Relaxed structures from a DFT study of Ti substituting for Co at the coincidence interface of Si-terminated CoSi2(111) with N-terminated WC-type TaN(0001)

They can include metastable forms and reference structures, such as a clean host or a free molecule. Learned potentials proposed many of the starting structures, and made any amorphous part.

A periodic cell (Co34N48Si70Ta36Ti), relaxed in r2SCAN with the first 45 atoms held:
189
Lattice="9.3964 3.255 0 -7.5171 6.51 0 -0.7754 0.2275 25.0582" pbc="T T T"
Ta 1.243 6.477 20.294
Ta -1.62 7.061 20.345
Ta -4.402 7.584 20.32
Ta 0.317 9.251 20.282
Ta 0.34 1.654 20.4
Ta -2.516 2.176 20.389
Ta 5.021 3.206 20.403
Ta 2.19 3.766 20.399
Ta -0.641 4.386 20.411
Ta -3.502 4.877 20.402
Ta -6.312 5.417 20.385
Ta 4.037 5.917 20.4
N -1.221 1.073 21.616
N 5.325 4.849 21.649
N 1.466 8.096 21.562
N -2.223 3.815 21.657
N -5.101 4.271 21.656
N -0.349 6.086 21.668
N -5.903 7.038 21.727
N -1.121 8.677 21.718
N 3.455 2.626 21.77
N 0.604 3.313 21.799
N 2.375 5.402 21.755
N -3.159 6.54 21.75
Si 0.085 7.573 22.545
Si -4.241 7.507 22.83
Si 1.646 4.193 22.98
Si -0.588 0.895 23.198
Si -2.207 4.074 23.346
Si 5.314 4.475 23.313
Si 3.679 7.435 23.266
Co -2.213 6.383 23.612
Co -6.064 6.495 23.664
Co 6.92 2.899 23.793
Co 3.489 3.047 23.754
Co 1.75 6.306 23.801
Co -0.223 3.015 23.899
Co -4.011 3.235 24.411
Si -0.274 5.268 24.539
Si -4.089 5.486 24.519
Si 1.522 8.485 24.531
Si -2.158 1.924 24.7
Si 1.625 2.029 24.684
Si 3.479 5.184 24.723
Si -2.314 8.387 24.719
Si -1.355 6.009 0.984
Si 2.377 6.033 1.032
Si -5.19 6.051 0.994
Si 0.442 9.234 1.043
Si 0.514 2.761 1.106
Si 4.242 2.77 1.089
Si 6.133 5.904 1.453
Co -3.268 4.888 1.688
Co 0.503 4.947 1.78
Co 2.347 8.2 1.767
Co -1.344 1.614 1.896
Co 2.401 1.653 1.871
Co 4.216 4.903 1.917
Co -1.417 8.132 1.877
Si 0.542 0.566 2.648
Si -1.34 3.849 2.6
Si 2.343 3.823 2.639
Si -3.268 7.035 2.637
Si 0.501 7.089 2.633
Si 4.212 7.124 2.612
Si 6.138 3.759 2.668
Si -3.235 4.898 4.076
Si 0.55 4.915 4.117
Si 2.39 8.161 4.113
Si -1.316 1.624 4.186
Si 2.435 1.636 4.173
Si 4.284 4.891 4.191
Si -1.338 8.12 4.178
Co 0.567 0.541 4.948
Co -1.328 3.837 4.864
Co 2.417 3.819 4.931
Co 6.183 3.786 4.925
Co -3.206 7.029 4.935
Co 4.265 7.091 4.894
Co 0.552 7.053 4.953
Si -3.218 2.736 5.541
Si 0.554 2.725 5.658
Si 4.301 2.708 5.689
Si -5.086 5.974 5.729
Si -1.314 5.971 5.729
Si 2.418 5.97 5.738
Si 0.564 9.222 5.7
Si -1.226 3.78 7.133
Si 0.609 0.519 7.236
Si 6.235 3.703 7.199
Si 2.47 3.8 7.215
Si 4.275 7.019 7.169
Si -3.155 7.089 7.215
Si 0.588 7.027 7.256
Co -3.153 2.62 7.776
Co 0.602 2.71 7.963
Co 4.347 2.715 8.014
Co 0.609 9.196 8.011
Co -1.293 5.947 8.13
Co 2.471 5.934 8.114
Co -5.005 5.967 8.092
Si -3.159 4.732 8.287
Si -1.277 1.616 8.703
Si 2.475 1.692 8.788
Si 4.413 4.893 8.779
Si 2.46 8.126 8.816
Si -1.28 8.163 8.818
Si 0.611 4.855 8.886
Si -3.07 2.851 10
Si 0.57 2.708 10.186
Si 4.399 2.81 10.263
Si -5.194 6.175 10.327
Si 0.571 9.295 10.268
Co -3.235 5.126 10.377
Si 2.591 5.954 10.405
Si -1.147 6.066 10.4
Co -1.278 1.747 11.049
Co 2.479 1.922 11.127
Co 4.816 4.966 11.132
Co 2.398 8.179 11.096
Co -1.292 8.285 11.156
Si 4.504 7.257 11.546
Si -3.196 7.028 11.593
Si 0.611 0.607 11.72
Si -1.795 3.975 11.651
Ti 0.704 4.586 11.972
Si 0.45 7.235 12
Si 3.109 4.034 12.061
Si 6.505 3.794 12.262
N -1.401 1.105 13.101
N 5.319 4.809 13.145
N 3.358 2.763 13.25
N -5.01 4.287 13.241
N 2.462 5.282 13.239
N -0.241 6.023 13.211
N -3.179 6.57 13.249
N -6.11 7.098 13.249
N 1.497 8.067 13.161
N -1.281 8.753 13.155
N 0.534 3.258 13.348
N -2.255 3.835 13.292
Ta -3.493 4.919 14.532
Ta -6.308 5.402 14.491
Ta 4.041 5.935 14.528
Ta -1.592 7.089 14.516
Ta -4.466 7.611 14.523
Ta 0.296 9.219 14.528
Ta 0.221 1.651 14.565
Ta -2.555 2.204 14.555
Ta 4.95 3.238 14.565
Ta 2.114 3.768 14.641
Ta -0.676 4.386 14.582
Ta 1.266 6.482 14.59
N -1.304 1.095 16.028
N 3.401 2.701 16.048
N -2.235 3.815 16.029
N -5.05 4.333 15.998
N 5.286 4.879 16.03
N -0.34 5.985 16.033
N -3.17 6.528 15.997
N -6.004 7.051 16.003
N 1.542 8.136 16.002
N -1.285 8.68 16.01
N 0.565 3.26 16.077
N 2.487 5.409 16.055
Ta -6.293 5.422 17.439
Ta 1.226 6.508 17.45
Ta -1.602 7.055 17.44
Ta -4.423 7.587 17.443
Ta 0.284 9.228 17.431
Ta 0.275 1.629 17.472
Ta -2.542 2.178 17.471
Ta 4.982 3.253 17.467
Ta 2.16 3.79 17.494
Ta -0.669 4.346 17.485
Ta -3.486 4.883 17.46
Ta 4.047 5.963 17.468
N 1.547 8.137 18.845
N -1.268 1.106 18.884
N 3.433 2.705 18.903
N 0.599 3.267 18.924
N -2.227 3.811 18.921
N -5.053 4.332 18.906
N 5.303 4.868 18.917
N 2.488 5.404 18.893
N -0.35 5.977 18.876
N -3.166 6.499 18.88
N -5.986 7.044 18.892
N -1.275 8.677 18.869

A periodic cell (Co34N48Si70Ta36Ti), relaxed in r2SCAN with the first 45 atoms held:
189
Lattice="9.3964 3.255 0 -7.5171 6.51 0 -0.7754 0.2275 25.0582" pbc="T T T"
Ta 1.243 6.477 20.294
Ta -1.62 7.061 20.345
Ta -4.402 7.584 20.32
Ta 0.317 9.251 20.282
Ta 0.34 1.654 20.4
Ta -2.516 2.176 20.389
Ta 5.021 3.206 20.403
Ta 2.19 3.766 20.399
Ta -0.641 4.386 20.411
Ta -3.502 4.877 20.402
Ta -6.312 5.417 20.385
Ta 4.037 5.917 20.4
N -1.221 1.073 21.616
N 5.325 4.849 21.649
N 1.466 8.096 21.562
N -2.223 3.815 21.657
N -5.101 4.271 21.656
N -0.349 6.086 21.668
N -5.903 7.038 21.727
N -1.121 8.677 21.718
N 3.455 2.626 21.77
N 0.604 3.313 21.799
N 2.375 5.402 21.755
N -3.159 6.54 21.75
Si 0.085 7.573 22.545
Si -4.241 7.507 22.83
Si 1.646 4.193 22.98
Si -0.588 0.895 23.198
Si -2.207 4.074 23.346
Si 5.314 4.475 23.313
Si 3.679 7.435 23.266
Co -2.213 6.383 23.612
Co -6.064 6.495 23.664
Co 6.92 2.899 23.793
Co 3.489 3.047 23.754
Co 1.75 6.306 23.801
Co -0.223 3.015 23.899
Co -4.011 3.235 24.411
Si -0.274 5.268 24.539
Si -4.089 5.486 24.519
Si 1.522 8.485 24.531
Si -2.158 1.924 24.7
Si 1.625 2.029 24.684
Si 3.479 5.184 24.723
Si -2.314 8.387 24.719
Si 7.898 2.761 1.046
Si -1.413 6.043 0.983
Si -5.239 6.081 0.984
Si 2.314 6.065 1.027
Si 0.441 2.797 1.101
Si 4.178 2.805 1.09
Si 6.013 5.955 1.456
Co -3.33 4.938 1.694
Co 0.423 4.979 1.771
Co 2.292 8.242 1.758
Co -1.45 1.665 1.883
Co 2.313 1.69 1.859
Co 4.119 4.935 1.933
Co -1.494 8.183 1.866
Si 0.433 0.618 2.637
Si -1.438 3.887 2.606
Si 2.244 3.861 2.641
Si -3.359 7.094 2.612
Si 0.423 7.139 2.563
Si 4.131 7.169 2.623
Si 6.035 3.814 2.692
Si -3.376 4.968 4.069
Si 0.379 4.967 4.094
Si 2.275 8.256 4.1
Si -1.512 1.687 4.179
Si 2.245 1.723 4.153
Si 4.11 4.981 4.208
Si -1.519 8.238 4.16
Co 0.404 7.161 4.83
Co -1.515 3.858 4.881
Co 2.218 3.879 4.933
Co -3.411 7.137 4.897
Co 4.154 7.187 4.909
Co 0.377 0.645 4.955
Co 5.982 3.895 4.98
Si -1.483 6.059 5.487
Si 2.26 6.08 5.628
Si 0.352 2.802 5.732
Si 4.098 2.813 5.705
Si -5.29 6.08 5.734
Si 5.991 6.061 5.734
Si 0.365 9.324 5.664
Si -1.548 3.859 7.141
Si 0.403 7.227 7.105
Si 0.314 0.672 7.25
Si 2.208 3.889 7.193
Si 4.085 7.184 7.179
Si -3.498 7.251 7.165
Si 5.938 3.923 7.256
Co -1.54 6.158 7.705
Co 2.275 6.089 7.923
Co 0.314 9.327 7.977
Co 4.029 2.843 8.066
Co 0.29 2.868 8.137
Co -5.34 6.11 8.143
Co 5.935 6.105 8.15
Si -3.351 5.085 8.295
Si 0.321 5.123 8.357
Si -1.596 8.223 8.692
Si -1.608 1.657 8.826
Si 4.042 4.969 8.844
Si 2.158 8.196 8.799
Si 2.17 1.77 8.907
Si -1.655 5.931 9.982
Si 2.143 5.912 10.191
Si 0.209 9.147 10.223
Si 4.027 2.826 10.339
Si 0.167 2.464 10.354
Co -3.58 4.74 10.386
Si 5.86 5.731 10.411
Si -5.52 6.094 10.417
Co 0.186 4.662 10.47
Co -1.691 8.055 10.97
Co 1.978 7.995 11.129
Co -1.63 1.417 11.193
Co 3.913 4.956 11.419
Si -1.797 3.789 11.513
Si 0.037 6.782 11.488
Si -3.404 6.661 11.581
Si 4.107 7.205 11.625
Si 5.929 3.618 11.976
Ti 2.131 2.116 12.075
Si -7.492 6.61 12.279
Si 1.014 4.717 12.416
N -0.155 5.996 13.122
N -1.299 8.73 13.102
N -1.192 1.056 13.176
N -2.12 3.811 13.223
N 5.271 4.743 13.169
N 2.469 5.306 13.179
N -6.05 7.084 13.23
N 1.619 8.243 13.15
N 3.425 2.646 13.34
N 0.712 3.239 13.275
N -5.028 4.305 13.28
N -3.155 6.459 13.266
Ta -2.507 2.151 14.491
Ta -3.441 4.842 14.523
Ta 4.063 5.907 14.519
Ta 1.297 6.546 14.547
Ta -1.56 7.045 14.491
Ta 0.287 9.205 14.515
Ta 0.292 1.655 14.626
Ta 4.971 3.197 14.58
Ta -0.628 4.338 14.576
Ta -6.252 5.407 14.572
Ta -4.405 7.537 14.59
Ta 2.215 3.759 14.655
N -1.275 1.083 16.017
N -2.193 3.777 16.003
N -5.016 4.303 16.011
N 5.319 4.863 16.012
N 2.513 5.414 16.038
N -0.309 5.969 16.002
N -3.129 6.483 16.004
N 1.564 8.136 16.011
N -1.263 8.652 16.005
N 3.437 2.676 16.076
N 0.619 3.255 16.079
N -5.973 7.043 16.061
Ta 1.246 6.5 17.439
Ta -1.576 7.037 17.434
Ta 0.301 9.217 17.43
Ta 0.298 1.624 17.488
Ta -2.519 2.164 17.457
Ta 5.007 3.242 17.471
Ta 2.187 3.786 17.5
Ta -0.642 4.336 17.476
Ta -3.457 4.861 17.46
Ta -6.272 5.408 17.462
Ta 4.07 5.95 17.466
Ta -4.396 7.57 17.469
N 1.554 8.13 18.847
N -1.259 1.101 18.884
N 3.446 2.701 18.908
N 0.613 3.266 18.926
N -2.211 3.802 18.917
N -5.038 4.322 18.911
N 5.317 4.862 18.914
N 2.499 5.404 18.892
N -0.337 5.97 18.871
N -3.149 6.486 18.884
N -5.975 7.037 18.903
N -1.263 8.667 18.867

A periodic cell (Co34N48Si70Ta36Ti), relaxed in r2SCAN with the first 45 atoms held:
189
Lattice="9.3964 3.255 0 -7.5171 6.51 0 -0.7754 0.2275 25.0582" pbc="T T T"
Ta 1.243 6.477 20.294
Ta -1.62 7.061 20.345
Ta -4.402 7.584 20.32
Ta 0.317 9.251 20.282
Ta 0.34 1.654 20.4
Ta -2.516 2.176 20.389
Ta 5.021 3.206 20.403
Ta 2.19 3.766 20.399
Ta -0.641 4.386 20.411
Ta -3.502 4.877 20.402
Ta -6.312 5.417 20.385
Ta 4.037 5.917 20.4
N -1.221 1.073 21.616
N 5.325 4.849 21.649
N 1.466 8.096 21.562
N -2.223 3.815 21.657
N -5.101 4.271 21.656
N -0.349 6.086 21.668
N -5.903 7.038 21.727
N -1.121 8.677 21.718
N 3.455 2.626 21.77
N 0.604 3.313 21.799
N 2.375 5.402 21.755
N -3.159 6.54 21.75
Si 0.085 7.573 22.545
Si -4.241 7.507 22.83
Si 1.646 4.193 22.98
Si -0.588 0.895 23.198
Si -2.207 4.074 23.346
Si 5.314 4.475 23.313
Si 3.679 7.435 23.266
Co -2.213 6.383 23.612
Co -6.064 6.495 23.664
Co 6.92 2.899 23.793
Co 3.489 3.047 23.754
Co 1.75 6.306 23.801
Co -0.223 3.015 23.899
Co -4.011 3.235 24.411
Si -0.274 5.268 24.539
Si -4.089 5.486 24.519
Si 1.522 8.485 24.531
Si -2.158 1.924 24.7
Si 1.625 2.029 24.684
Si 3.479 5.184 24.723
Si -2.314 8.387 24.719
Si -5.244 6.044 0.983
Si -1.414 6.008 0.982
Si 2.308 6.021 1.029
Si 0.377 9.233 1.046
Si 0.441 2.757 1.105
Si 4.176 2.767 1.091
Si 6.011 5.899 1.448
Co -3.334 4.886 1.68
Co 0.417 4.934 1.779
Co 2.287 8.195 1.753
Co -1.449 1.621 1.885
Co 2.312 1.646 1.858
Co 4.113 4.887 1.93
Co -1.498 8.137 1.866
Si 0.432 0.561 2.625
Si -1.445 3.836 2.611
Si -3.362 7.034 2.608
Si 0.416 7.089 2.579
Si 4.125 7.115 2.609
Si 2.241 3.808 2.652
Si 6.031 3.759 2.689
Si -3.388 4.876 4.062
Si 0.365 4.872 4.11
Si 2.262 8.159 4.094
Si -1.525 1.599 4.179
Si 2.24 1.628 4.151
Si 4.098 4.869 4.201
Si -1.518 8.134 4.16
Co 0.36 0.546 4.928
Co -1.536 3.768 4.896
Co 2.212 3.778 4.947
Co -3.417 7.029 4.892
Co 0.4 7.054 4.855
Co 4.136 7.071 4.887
Co 5.974 3.792 4.97
Si -1.499 5.969 5.538
Si 0.34 2.694 5.72
Si 4.1 2.691 5.699
Si -5.306 5.964 5.692
Si 2.255 5.968 5.657
Si 5.971 5.951 5.731
Si 0.354 9.214 5.662
Si 0.387 7.073 7.125
Si 0.297 0.528 7.217
Si -1.571 3.704 7.162
Si 2.219 3.72 7.205
Si 5.937 3.775 7.241
Si 4.065 7.036 7.153
Si -3.481 7.075 7.152
Co -1.532 5.973 7.782
Co -5.375 5.933 8.048
Co 2.289 5.922 7.985
Co 0.311 9.188 7.968
Co 0.279 2.694 8.107
Co 4.056 2.659 8.052
Co 5.894 5.949 8.156
Si -3.395 4.93 8.328
Si 0.362 4.939 8.355
Si -1.565 8.077 8.717
Si -1.628 1.533 8.805
Si 2.195 1.565 8.838
Si 4.025 4.76 8.839
Si 2.132 8.042 8.794
Si -1.756 5.874 10.051
Si 0.235 9.043 10.208
Si 0.251 2.204 10.286
Si 4.063 2.485 10.302
Si 2.029 5.691 10.286
Si -5.578 5.893 10.32
Co -0.05 4.479 10.408
Co -3.643 4.593 10.426
Si 5.822 5.582 10.419
Co -1.578 7.945 11.049
Co -1.599 1.345 11.158
Co 1.911 7.837 11.153
Co 2.24 1.471 11.253
Si -1.871 3.688 11.553
Si 0.038 6.403 11.61
Si -3.469 6.591 11.58
Si 4.041 7.116 11.664
Si 1.29 3.561 11.818
Si 6.092 3.547 12.004
Ti 3.639 4.359 12.186
Si -7.458 6.576 12.256
N -1.201 1.044 13.15
N -2.14 3.807 13.247
N 5.351 4.775 13.218
N -6.045 7.105 13.153
N 1.626 8.24 13.153
N -1.261 8.738 13.156
N 3.419 2.749 13.316
N -5.014 4.309 13.286
N 2.515 5.434 13.33
N -0.267 6.015 13.256
N -3.164 6.494 13.256
N 0.629 3.294 13.357
Ta -2.484 2.158 14.519
Ta -3.437 4.872 14.531
Ta 1.285 6.547 14.53
Ta -1.575 7.075 14.507
Ta -4.418 7.607 14.516
Ta 0.309 9.215 14.531
Ta 0.308 1.666 14.583
Ta 4.991 3.226 14.607
Ta 2.193 3.812 14.639
Ta -0.623 4.379 14.562
Ta -6.236 5.426 14.555
Ta 4.104 5.943 14.59
N -1.26 1.095 16.022
N -2.194 3.793 16.013
N -5.009 4.332 16.029
N -0.312 5.989 16.006
N -3.144 6.512 15.995
N -5.961 7.064 16.027
N 1.574 8.15 16.012
N -1.257 8.674 16.021
N 3.436 2.711 16.069
N 0.618 3.271 16.065
N 5.331 4.871 16.056
N 2.52 5.431 16.065
Ta 1.247 6.514 17.439
Ta -1.579 7.05 17.436
Ta -4.396 7.589 17.448
Ta 0.308 9.228 17.434
Ta 0.303 1.636 17.475
Ta -2.511 2.178 17.468
Ta 5.008 3.253 17.481
Ta 2.183 3.799 17.496
Ta -0.642 4.348 17.472
Ta -3.455 4.879 17.461
Ta -6.269 5.426 17.455
Ta 4.072 5.966 17.487
N 1.559 8.137 18.848
N -1.252 1.107 18.885
N 3.444 2.707 18.906
N 0.612 3.271 18.924
N -2.209 3.811 18.92
N -5.037 4.334 18.914
N 5.32 4.869 18.921
N 2.498 5.41 18.897
N -0.337 5.977 18.871
N -3.152 6.498 18.881
N -5.972 7.047 18.896
N -1.26 8.673 18.871

A periodic cell (Co34N48Si70Ta36Ti), relaxed in r2SCAN with the first 45 atoms held:
189
Lattice="9.3964 3.255 0 -7.5171 6.51 0 -0.7754 0.2275 25.0582" pbc="T T T"
Ta 1.243 6.477 20.294
Ta -1.62 7.061 20.345
Ta -4.402 7.584 20.32
Ta 0.317 9.251 20.282
Ta 0.34 1.654 20.4
Ta -2.516 2.176 20.389
Ta 5.021 3.206 20.403
Ta 2.19 3.766 20.399
Ta -0.641 4.386 20.411
Ta -3.502 4.877 20.402
Ta -6.312 5.417 20.385
Ta 4.037 5.917 20.4
N -1.221 1.073 21.616
N 5.325 4.849 21.649
N 1.466 8.096 21.562
N -2.223 3.815 21.657
N -5.101 4.271 21.656
N -0.349 6.086 21.668
N -5.903 7.038 21.727
N -1.121 8.677 21.718
N 3.455 2.626 21.77
N 0.604 3.313 21.799
N 2.375 5.402 21.755
N -3.159 6.54 21.75
Si 0.085 7.573 22.545
Si -4.241 7.507 22.83
Si 1.646 4.193 22.98
Si -0.588 0.895 23.198
Si -2.207 4.074 23.346
Si 5.314 4.475 23.313
Si 3.679 7.435 23.266
Co -2.213 6.383 23.612
Co -6.064 6.495 23.664
Co 6.92 2.899 23.793
Co 3.489 3.047 23.754
Co 1.75 6.306 23.801
Co -0.223 3.015 23.899
Co -4.011 3.235 24.411
Si -0.274 5.268 24.539
Si -4.089 5.486 24.519
Si 1.522 8.485 24.531
Si -2.158 1.924 24.7
Si 1.625 2.029 24.684
Si 3.479 5.184 24.723
Si -2.314 8.387 24.719
Si -5.231 6.039 0.98
Si -1.401 6.001 0.978
Si 2.32 6.016 1.024
Si 0.384 9.231 1.042
Si 0.452 2.744 1.105
Si 4.183 2.762 1.085
Si 6.027 5.89 1.447
Co -3.313 4.882 1.68
Co 2.296 8.192 1.743
Co 0.436 4.922 1.775
Co -1.439 1.61 1.892
Co 2.328 1.635 1.858
Co 4.123 4.881 1.926
Co -1.491 8.132 1.861
Si 0.426 7.081 2.543
Si 0.447 0.554 2.618
Si -1.425 3.827 2.613
Si -3.348 7.025 2.619
Si 4.146 7.117 2.574
Si 6.04 3.75 2.695
Si 2.258 3.792 2.661
Si 2.269 1.6 4.147
Si 0.399 4.849 4.104
Si -3.343 4.865 4.065
Si 2.284 8.143 4.076
Si -1.51 1.585 4.186
Si 4.121 4.826 4.191
Si -1.513 8.116 4.151
Co 0.399 7.039 4.803
Co 4.178 7.04 4.835
Co 0.383 0.53 4.916
Co -1.48 3.759 4.902
Co -3.385 7.022 4.912
Co 2.246 3.731 4.966
Co 5.98 3.76 4.982
Si 2.271 5.964 5.531
Si -5.267 5.936 5.643
Si -1.479 5.948 5.582
Si 0.381 9.186 5.624
Si 6.028 5.938 5.692
Si 0.368 2.666 5.752
Si 4.119 2.659 5.765
Si 0.359 7.034 7.068
Si 4.132 6.991 7.095
Si 0.336 0.519 7.206
Si -1.504 3.708 7.176
Si 2.234 3.653 7.237
Si 5.967 3.717 7.248
Si -3.459 7.037 7.195
Co 2.246 5.921 7.775
Co -5.35 5.87 7.944
Co -1.508 5.966 7.854
Co 0.344 9.161 7.902
Co 6.003 5.923 8.058
Co 0.345 2.647 8.187
Co 4.072 2.604 8.241
Si -3.381 4.894 8.397
Si 0.365 4.889 8.455
Si 4.086 4.851 8.559
Si 2.163 8.01 8.673
Si -1.57 1.489 8.815
Si -1.489 8.022 8.814
Si 2.187 1.426 8.901
Si 2.202 5.808 9.978
Si -1.519 5.53 10.13
Si 0.348 9.01 10.107
Si -5.484 5.54 10.219
Si 5.838 5.465 10.315
Si 0.268 2.137 10.43
Si 4.133 2.131 10.514
Co -3.499 4.408 10.47
Co 0.505 4.352 10.594
Co 3.813 4.392 10.707
Co 1.928 7.742 11.129
Co 2.08 1.014 11.224
Co 7.703 4.453 11.192
Si -3.433 6.386 11.538
Si -1.687 3.503 11.554
Si 4.075 6.821 11.655
Ti -0.922 7.526 11.716
Si 5.656 3.667 11.996
Si 2.048 3.105 12.075
Si 1.139 5.768 12.129
Si -7.441 6.557 12.234
N 1.619 8.245 13.135
N -1.185 1.015 13.153
N -2.095 3.778 13.217
N -5.023 4.267 13.23
N -0.247 6.086 13.186
N -3.13 6.505 13.223
N -6.009 7.049 13.172
N -1.338 8.78 13.188
N 3.33 2.78 13.309
N 0.731 3.262 13.305
N 5.326 4.806 13.289
N 2.404 5.456 13.309
Ta -2.488 2.161 14.515
Ta -0.598 4.369 14.533
Ta -3.427 4.853 14.494
Ta -6.232 5.413 14.543
Ta -1.576 7.074 14.539
Ta -4.409 7.586 14.519
Ta 0.291 9.229 14.537
Ta 0.308 1.659 14.566
Ta 4.948 3.244 14.61
Ta 4.065 5.948 14.553
Ta 1.252 6.592 14.631
Ta 2.179 3.844 14.671
N -1.264 1.097 16.019
N -2.187 3.797 15.996
N -5.006 4.325 16.012
N 5.32 4.88 16.04
N -0.327 5.982 16.029
N -3.145 6.505 15.988
N -5.958 7.061 16.022
N 1.571 8.174 16.035
N -1.271 8.685 16.026
N 3.422 2.706 16.067
N 0.611 3.272 16.067
N 2.503 5.455 16.076
Ta -3.456 4.876 17.45
Ta -1.586 7.053 17.447
Ta -4.4 7.588 17.449
Ta 0.302 9.237 17.439
Ta 0.3 1.637 17.471
Ta -2.516 2.18 17.462
Ta 5 3.257 17.483
Ta 2.179 3.801 17.503
Ta -0.646 4.346 17.471
Ta -6.267 5.429 17.455
Ta 4.07 5.969 17.48
Ta 1.24 6.521 17.464
N -1.253 1.111 18.885
N 3.441 2.707 18.908
N 0.61 3.271 18.924
N -2.211 3.812 18.917
N -5.037 4.334 18.911
N 5.318 4.872 18.92
N 2.498 5.412 18.9
N -0.343 5.976 18.877
N -3.156 6.495 18.88
N -5.973 7.048 18.896
N 1.559 8.144 18.853
N -1.265 8.677 18.873

A periodic cell (Co34N48Si70Ta36Ti), relaxed in r2SCAN with the first 45 atoms held:
189
Lattice="9.3964 3.255 0 -7.5171 6.51 0 -0.7754 0.2275 25.0582" pbc="T T T"
Ta 1.243 6.477 20.294
Ta -1.62 7.061 20.345
Ta -4.402 7.584 20.32
Ta 0.317 9.251 20.282
Ta 0.34 1.654 20.4
Ta -2.516 2.176 20.389
Ta 5.021 3.206 20.403
Ta 2.19 3.766 20.399
Ta -0.641 4.386 20.411
Ta -3.502 4.877 20.402
Ta -6.312 5.417 20.385
Ta 4.037 5.917 20.4
N -1.221 1.073 21.616
N 5.325 4.849 21.649
N 1.466 8.096 21.562
N -2.223 3.815 21.657
N -5.101 4.271 21.656
N -0.349 6.086 21.668
N -5.903 7.038 21.727
N -1.121 8.677 21.718
N 3.455 2.626 21.77
N 0.604 3.313 21.799
N 2.375 5.402 21.755
N -3.159 6.54 21.75
Si 0.085 7.573 22.545
Si -4.241 7.507 22.83
Si 1.646 4.193 22.98
Si -0.588 0.895 23.198
Si -2.207 4.074 23.346
Si 5.314 4.475 23.313
Si 3.679 7.435 23.266
Co -2.213 6.383 23.612
Co -6.064 6.495 23.664
Co 6.92 2.899 23.793
Co 3.489 3.047 23.754
Co 1.75 6.306 23.801
Co -0.223 3.015 23.899
Co -4.011 3.235 24.411
Si -0.274 5.268 24.539
Si -4.089 5.486 24.519
Si 1.522 8.485 24.531
Si -2.158 1.924 24.7
Si 1.625 2.029 24.684
Si 3.479 5.184 24.723
Si -2.314 8.387 24.719
Si -1.373 6.011 0.98
Si 2.354 6.035 1.03
Si -5.205 6.052 0.992
Si 0.418 9.236 1.046
Si 0.488 2.761 1.106
Si 4.215 2.776 1.09
Si 6.093 5.906 1.453
Co -3.282 4.892 1.694
Co 0.474 4.945 1.775
Co 2.33 8.204 1.764
Co -1.38 1.618 1.898
Co 2.368 1.655 1.869
Co 4.178 4.906 1.923
Co -1.453 8.138 1.867
Si -1.37 3.846 2.613
Si 2.307 3.823 2.648
Si -3.306 7.041 2.631
Si 0.466 7.096 2.591
Si 4.188 7.13 2.611
Si 0.504 0.57 2.651
Si 6.096 3.764 2.675
Si -3.268 4.892 4.08
Si 0.486 4.905 4.109
Si 2.355 8.178 4.113
Si -1.397 1.618 4.192
Si 2.356 1.644 4.168
Si 4.216 4.895 4.2
Si -1.427 8.133 4.164
Co -1.377 3.804 4.891
Co 2.341 3.805 4.942
Co 6.092 3.793 4.937
Co -3.309 7.037 4.923
Co 0.485 7.073 4.873
Co 4.244 7.101 4.89
Co 0.495 0.564 4.963
Si -1.4 5.98 5.623
Si 2.365 6.005 5.639
Si 6.117 5.987 5.635
Si 4.22 2.699 5.723
Si 0.476 9.234 5.65
Si 0.487 2.721 5.754
Si -5.166 5.973 5.759
Si 0.519 0.554 7.247
Si -1.391 3.773 7.165
Si 2.393 3.789 7.212
Si 6.097 3.762 7.203
Si -3.324 7.055 7.216
Si 0.473 7.099 7.152
Si 4.274 7.064 7.183
Co -3.245 2.678 7.919
Co -1.448 5.969 7.909
Co 2.393 6.001 7.923
Co 0.489 9.246 7.936
Co 4.225 2.701 8.075
Co -5.161 5.945 8.147
Co 0.533 2.732 8.168
Si 0.475 4.969 8.446
Si -1.366 1.609 8.745
Si 4.252 4.897 8.738
Si -1.398 8.111 8.739
Si -3.264 4.801 8.764
Si 2.294 8.112 8.824
Si 2.43 1.602 8.893
Si 6.246 5.792 10.111
Si 0.391 9.28 10.128
Si -1.431 5.808 10.15
Si 2.302 5.864 10.171
Si 0.578 2.269 10.366
Si 4.297 2.76 10.35
Si -5.122 5.939 10.378
Co 0.541 4.504 10.578
Co -1.236 8.026 11.048
Co 4.345 5.05 11.052
Co -1.418 1.502 11.188
Co 1.761 7.907 11.193
Co 2.498 1.574 11.454
Si -3.111 6.984 11.579
Ti -3.26 4.457 11.669
Si 0.252 6.354 11.744
Si 3.741 7.162 11.657
Si 6.087 3.698 11.971
Si 2.476 4.05 12
Si -0.675 3.482 12.117
Si -7.476 6.589 12.286
N 3.248 2.772 13.125
N 5.31 4.807 13.132
N -6.057 7.093 13.142
N -1.264 8.778 13.088
N -1.227 1.066 13.154
N -2.102 3.802 13.206
N -4.971 4.302 13.203
N -3.122 6.454 13.21
N 1.585 8.244 13.177
N 2.445 5.34 13.273
N -0.304 5.997 13.319
N 0.513 3.273 13.366
Ta -2.532 2.154 14.526
Ta 4.93 3.227 14.502
Ta 4.066 5.92 14.522
Ta 1.269 6.538 14.547
Ta -1.596 7.088 14.514
Ta -4.455 7.594 14.475
Ta 0.27 9.224 14.529
Ta 0.277 1.643 14.614
Ta 2.117 3.787 14.629
Ta -3.447 4.873 14.557
Ta -6.247 5.415 14.55
Ta -0.654 4.395 14.657
N -1.289 1.093 16.029
N 3.405 2.695 16.015
N -2.223 3.792 16.044
N -5.022 4.321 16.009
N 5.296 4.867 16.001
N 2.493 5.422 16.035
N -0.328 6.002 16.033
N -3.162 6.513 15.985
N -5.968 7.05 16.018
N 1.558 8.147 16.007
N -1.291 8.687 15.995
N 0.584 3.259 16.088
Ta 4.986 3.251 17.448
Ta 1.238 6.513 17.444
Ta -1.595 7.058 17.439
Ta -4.409 7.588 17.437
Ta 0.289 9.227 17.43
Ta 0.288 1.628 17.485
Ta -2.534 2.17 17.468
Ta 2.172 3.792 17.488
Ta -0.658 4.346 17.502
Ta -3.473 4.876 17.47
Ta -6.28 5.419 17.451
Ta 4.055 5.957 17.464
N 1.55 8.136 18.845
N -1.264 1.105 18.885
N 3.438 2.705 18.897
N 0.608 3.267 18.928
N -2.221 3.807 18.925
N -5.046 4.327 18.909
N 5.307 4.865 18.911
N 2.492 5.406 18.89
N -0.345 5.982 18.876
N -3.161 6.5 18.879
N -5.977 7.043 18.893
N -1.274 8.679 18.864
